Computed values

an additional S atom in a-MoN (single cell, transition state limiting the easiest percolating path, nearest neighbors N 1.64 Å and Mo 2.30, 2.42, 2.44, 2.71, 2.72 Å, ZPE not included) was studied in RPBE on rescaled r²SCAN geometries (remark: not checked against measurements; a most stable site has a host atom moved to another place, and a lower one may have been missed; an unconverged hop may be higher; for H in metallic glasses such barriers are mostly above the measured ones; a learned potential made the glass), where its activation energy of the diffusion coefficient equals 3.43 eV.
Within RPBE on rescaled r²SCAN geometries, an additional He atom in a-Ti$_{42}$Si$_{8}$N$_{50}$ (one cell, migration-limiting saddle on the easiest endless route, neighbours Ti 1.96 Å, N 2.17 Å, N 2.25 Å, zero-point energy not included) (remark: not checked against measurements; a cell of the glass isn't fully settled; the settled glass's own saddles weren't calculated, which makes the barrier unsure; a most stable site has a host atom moved to another place, and a lower one may have been missed; for H in metallic glasses such barriers are mostly above the measured ones; a learned potential made the glass) is found to have an activation energy of the diffusion coefficient of 1.53 eV.
an additional O atom in a-W$_{2}$C (average over simulation cells, zero-point energy not included) was studied in PBEsol on rescaled r²SCAN geometries (remark: not checked against measurements; an unconverged hop may be higher; a most stable site has a host atom moved to another place, and a lower one may have been missed; for H in metallic glasses such barriers are mostly above the measured ones; a learned potential made the glass), where its activation energy of the diffusion coefficient equals 2.77 eV.
Within PBEsol on rescaled r²SCAN geometries, an extra Cl atom in amorphous TiN (in one cell, at the highest saddle of the easiest endless path, with nearby atoms Ti 2.34, Ti 2.39, Ti 2.44, N 2.55, N 2.60, Ti 2.62, N 2.68, Ti 2.97 Å away, without zero-point energy) (remark: not checked against measurements; the glass itself settled at a site, which makes this unsure; a most stable site has a host atom moved to another place, and a lower one may have been missed; one hop may have a higher saddle; an unconverged hop may be higher; for H in metallic glasses such barriers are mostly above the measured ones; a learned potential made the glass) is found to have an activation energy of the diffusion coefficient of 3.43 eV.
Within PBEsol on rescaled r²SCAN geometries, an extra Br atom in amorphous Ru50Ta50 (in one cell, at the highest saddle of the easiest endless path, with nearby atoms Ru 2.43, Ta 2.49, Ta 2.50, Ru 2.53, Ta 2.62, Ru 2.70, Ru 2.76 Å away, without zero-point energy) (remark: not checked against measurements; a most stable site has a host atom moved to another place, and a lower one may have been missed; for H in metallic glasses such barriers are mostly above the measured ones; a learned potential made the glass) is found to have an activation energy of the diffusion coefficient of 2.23 eV.
an extra S atom in amorphous Ta2N (mean over cells, without zero-point energy) was studied in PBEsol on rescaled r²SCAN geometries (remark: not checked against measurements; a most stable site has a host atom moved to another place, and a lower one may have been missed; an unconverged hop may be higher; for H in metallic glasses such barriers are mostly above the measured ones; a learned potential made the glass), where its activation energy of the diffusion coefficient equals 3.76 eV.
Within RPBE on rescaled r²SCAN geometries, an additional F atom in a-Ru$_{80}$P$_{20}$ (average over simulation cells, zero-point energy not included) (remark: not checked against measurements; a most stable site has a host atom moved to another place, and a lower one may have been missed; leaves out a cell with no converged saddle; for H in metallic glasses such barriers are mostly above the measured ones; a learned potential made the glass) is found to have an activation energy of the diffusion coefficient of 1.86 eV.
an extra Cl atom in amorphous Ta4N (mean over cells, without zero-point energy) was studied in RPBE on rescaled r²SCAN geometries (remark: not checked against measurements; a most stable site has a host atom moved to another place, and a lower one may have been missed; for H in metallic glasses such barriers are mostly above the measured ones; a learned potential made the glass), where its activation energy of the diffusion coefficient equals 2.72 eV.